First-principles data

gas-phase N2⁺ formation via e⁻ + Rh(CO)(N2) → Rh(CO) + N2⁺ + 2e⁻ by ωB97M-V//ωB97X-D3(BJ) (remark: not checked against measurements) -> thermochemical threshold at 0 K 16.67 eV
the gas-phase ion-pair formation e⁻ + AlMe(NMe2) → AlMe⁺ + NMe2⁻ + e⁻ by PBE0-D3(BJ)//ωB97X-D3(BJ) (remark: not checked against measurements) -> thermochemical threshold at 0 K 9.65 eV
the gas-phase dissociative ionization e⁻ + BBr3(py) → BBr2(py) + Br⁺ + 2 e⁻, py: pyridine by r2SCAN-D4//ωB97X-D3(BJ) (remark: not checked against measurements) -> thermochemical threshold at 0 K 14.65 eV
reaction InHI2(g) + e⁻ → InHI⁻(g) + I(g) by r2SCAN-D4//ωB97X-D3(BJ) (remark: not checked against measurements) -> thermochemical threshold at 0 K 0.53 eV